With r²SCAN, we obtain for GdSnGe (gadolinium tin germanide) (Cmcm) an ω_p of 4.85 eV, a root-mean-square Fermi velocity of 7.21 ×10⁵ m/s, a product of electrical resistivity ρ and carrier mean free path λ of 16.6 ×10⁻¹⁶ Ω m², a minimum plasma energy ħω_p of 2.54 eV, a ħω_p (max) of 6.23 eV and a ρ_0λ along the best axis of 10.4 ×10⁻¹⁶ Ω m².